DFT results

| Formula | Case | Functional | Remark | 0 K thermochemical threshold energy [eV] |
|---|---|---|---|---|
| non-resonant production of the fragment ion pair Mo⁺ + O2CH⁻ by electron impact on gaseous Mo(O2CH) | - | PBE0-D3(BJ)//ωB97X-D3(BJ) | not checked against measurements | 7.37 |
| gas-phase dissociative electron attachment e⁻ + Nb(NtBu)Br → NbBr⁻ + NtBu | - | B2GP-PLYP-D3(BJ)//ωB97X-D3(BJ) | not checked against measurements; a ground state's spin is unsure | 4.76 |
| gas-phase ion-pair formation e⁻ + HfCp(OH)2 → HfCp(OH)⁺ + OH⁻ + e⁻ | - | r2SCAN-D4//ωB97X-D3(BJ) | not checked against measurements | 9.93 |
| gas-phase ion-pair formation e⁻ + AlMe(OSiMe3) → AlMe⁺ + OSiMe3⁻ + e⁻ | - | ωB97M-V//ωB97X-D3(BJ) | not checked against measurements | 8.90 |
| gas-phase electron-impact dissociative ionization e + CF3CF=CH2 → F⁺ + CF3CCH2 + 2e | parent molecule: 2,3,3,3-tetrafluoropropene | CCSD(T)//ωB97X-D3(BJ) | - | 22.58 |
| the gas-phase dissociative ionization e⁻ + BH2(OtBu) → BH(OtBu)⁺ + H + 2 e⁻ | - | r2SCAN-D4//ωB97X-D3(BJ) | not checked against measurements | 10.08 |
| dipolar dissociation (DD) channel e⁻ + ZrI2 → I⁻ + [ZrI]⁺ + e⁻ (gas phase) | - | CCSD(T)//ωB97X-D3(BJ) | not checked against measurements | 7.40 |
| gas-phase dissociative ionization e⁻ + ZnMe(OAc) → Zn(OAc)⁺ + CH3 + 2 e⁻ | - | ωB97M-V//ωB97X-D3(BJ) | not checked against measurements | 11.12 |
| the gas-phase dissociative electron attachment e⁻ + GeHMe2Cl → GeHMe2 + Cl⁻ | - | B2GP-PLYP-D3(BJ)//ωB97X-D3(BJ) | not checked against measurements | 0.85 |
| gas-phase DEA reaction MoH2Cl + e⁻ → MoH2⁻ + Cl | - | PBE0-D3(BJ)//ωB97X-D3(BJ) | not checked against measurements | 2.92 |
| the gas-phase ion-pair formation e⁻ + AlCl2(NC4H8) → AlCl(NC4H8)⁺ + Cl⁻ + e⁻ | ligand: pyrrolidino | PBE0-D3(BJ)//ωB97X-D3(BJ) | not checked against measurements | 8.48 |
| gas-phase DEA reaction CH2Br + e⁻ → CHBr⁻ + H | - | ωB97M-V//ωB97X-D3(BJ) | not checked against measurements | 2.92 |
| gas-phase ion-pair formation e⁻ + Mo(PhEt) → Mo⁻ + PhEt⁺ + e⁻ | PhEt: ethylbenzene | ωB97M-V//ωB97X-D3(BJ) | not checked against measurements | 9.18 |
| gas-phase dissociative ionization e⁻ + Ta(NtBu)(NH2)3 → Ta(NH2)3 + NtBu⁺ (rearranged) + 2 e⁻ | - | r2SCAN-D4//ωB97X-D3(BJ) | not checked against measurements | 12.04 |
| gas-phase DEA reaction CFBr2I + e⁻ → CFBrI + Br⁻ | - | PBE0-D3(BJ)//ωB97X-D3(BJ) | not checked against measurements | -0.86 |
| gas-phase dissociative electron attachment e⁻ + OSiMe3 → SiMe3⁻ + O | parent molecule: trimethylsiloxyl radical | r2SCAN-D4//ωB97X-D3(BJ) | not checked against measurements | 4.32 |